1. Ba₂LaRuO₆ (space group R3̄, rhombohedral), substitutional N on the O site, 1-in-18 replacement: optB88-vdW (remark: not the ground state) M_tot per cell 5.998 Bohr magnetons, largest atomic spin magnetic moment 1.863 Bohr magnetons
2. HgIn₂Se₂Te₂ (space group C2, monoclinic), substitutional Pb on the In site (site 1 of 2), 1-in-10 replacement: r2SCAN+rVV10 (remark: doubtful) M_tot per cell 0.500 Bohr magnetons, largest atomic spin magnetic moment 0.079 Bohr magnetons
3. CsAlSe₂ (space group Ama2, orthorhombic), substitutional Pb on the Al site, 1-in-8 replacement: r2SCAN+rVV10 M_tot per cell 1 Bohr magnetons, largest atomic spin magnetic moment 0.213 Bohr magnetons
4. KBiO2 (space group C2/c), Si substituting for Bi, 1 in 8: vdW-DF-cx M_tot per cell 0.948 Bohr magnetons, largest atomic spin magnetic moment 0.224 Bohr magnetons
5. BaAl₄O₇ (space group C2/c, monoclinic), neutral Al vacancy (site 2 of 2), 48-atom supercell: WC M_tot per cell 3 Bohr magnetons, largest atomic spin magnetic moment 0.777 Bohr magnetons
6. Sr₂SnO₄ (distrontium stannate) (space group P4₂/ncm, tetragonal), substitutional W on the Sn site, 1-in-4 replacement: LDA (remark: doubtful: the moment doesn't fit the electron count, so bands are partly filled on this k-mesh) M_tot per cell 1.887 Bohr magnetons, largest atomic spin magnetic moment 1.229 Bohr magnetons
7. rock-salt MgSe (space group Fm-3m), Ir substituting for Mg, 1 in 16: WC M_tot per cell 0.926 Bohr magnetons, largest atomic spin magnetic moment 0.453 Bohr magnetons
8. Sr₃As₂ (tristrontium diarsenide) (space group C2/m, monoclinic), substitutional Sn on the As site, 1-in-14 replacement: HSE M_tot per cell 1 Bohr magnetons, largest atomic spin magnetic moment 0.505 Bohr magnetons
9. Ba₄N₂FBr (space group R3̄m, rhombohedral), substitutional C on the N site, 1-in-8 replacement: vdW-DF2 M_tot per cell 1 Bohr magnetons, largest atomic spin magnetic moment 0.305 Bohr magnetons
10. CuFeSb (space group R3m, rhombohedral), substitutional Co on the Cu site (8-fold site), 1-in-8 replacement: r²SCAN (remark: doubtful) M_tot per cell 24.07 Bohr magnetons
11. beta-nickel(II) oxalate, neutral Ni vacancy, 28-atom supercell: r²SCAN (remark: not the ground state) M_tot per cell 4 Bohr magnetons, largest atomic spin magnetic moment 1.427 Bohr magnetons
12. In₃Ga₃P₂As₄ (space group P3m1, trigonal), neutral In vacancy (next to 1 As and 3 P), 48-atom supercell: GGA-PBEsol (remark: doubtful: the moment doesn't fit the electron count, so bands are partly filled on this k-mesh) M_tot per cell 0.556 Bohr magnetons, largest atomic spin magnetic moment 0.118 Bohr magnetons
13. InAl₅P₂As₄ (space group P3m1, trigonal), neutral P vacancy (site 2 of 2), 48-atom supercell: RS-DDH (remark: doubtful) M_tot per cell 0.500 Bohr magnetons, largest atomic spin magnetic moment 0.038 Bohr magnetons
14. CoZnSnO₄ (space group Imma, orthorhombic), neutral Co on the Zn site, 28-atom supercell: HSE M_tot per cell 15 Bohr magnetons, largest atomic spin magnetic moment 2.678 Bohr magnetons
15. wolframite-type scandium orthotantalate, substitutional Hf on the Ta site, 1-in-4 replacement: LDA M_tot per cell 0.982 Bohr magnetons, largest atomic spin magnetic moment 0.134 Bohr magnetons
16. La₂FeAlO₆ (space group I4/m, tetragonal), neutral La vacancy, 40-atom supercell: r²SCAN (remark: not the ground state) M_tot per cell 17 Bohr magnetons, largest atomic spin magnetic moment 3.516 Bohr magnetons
17. ZnSnGe2O7 (space group C2), Al substituting for Sn, 1 in 4: BLYP+U M_tot per cell 0.999 Bohr magnetons, largest atomic spin magnetic moment 0.100 Bohr magnetons
18. Mg₆S₅Se (space group C2/m, monoclinic), substitutional As on the Se site, 1-in-6 replacement: r2SCAN+D4 M_tot per cell 1 Bohr magnetons, largest atomic spin magnetic moment 0.428 Bohr magnetons
19. ScPS₄ (scandium thiophosphate), substitutional Sn on the Sc site in a sheet, 1-in-6 replacement: GGA-PBEsol M_tot per cell 0.999 Bohr magnetons, largest atomic spin magnetic moment 0.194 Bohr magnetons
20. Na₂CoSnO₄ (space group P2/m, monoclinic), substitutional Sb on the Sn site, 1-in-4 replacement: r2SCAN+rVV10 M_tot per cell 11.06 Bohr magnetons, largest atomic spin magnetic moment 2.491 Bohr magnetons
21. SrHOI (space group C2/m), Rb substituting for Sr, 1 in 8: r²SCAN (remark: doubtful) M_tot per cell 0.333 Bohr magnetons, largest atomic spin magnetic moment 0.117 Bohr magnetons
22. Al₂O₃ (aluminium oxide) (space group Pbcn, orthorhombic), substitutional Hg on the Al site, 1-in-16 replacement: BEEF-vdW (remark: doubtful: the cell isn't fully relaxed) M_tot per cell 0.999 Bohr magnetons, largest atomic spin magnetic moment 0.183 Bohr magnetons
23. double perovskite Cs₂NaSbCl₆ (space group Fm3̄m, cubic), neutral Sb vacancy, 40-atom supercell: LDA (remark: doubtful) M_tot per cell 0.000 Bohr magnetons, largest atomic spin magnetic moment 0.000 Bohr magnetons
24. CaMn₂Bi₂ (space group P3̄m1, trigonal), substitutional Ag on the Mn site, 1-in-12 replacement: r2SCAN+rVV10 (remark: doubtful: the moment doesn't fit the electron count, so bands are partly filled on this k-mesh) M_tot per cell 5.11 Bohr magnetons, largest atomic spin magnetic moment 4.451 Bohr magnetons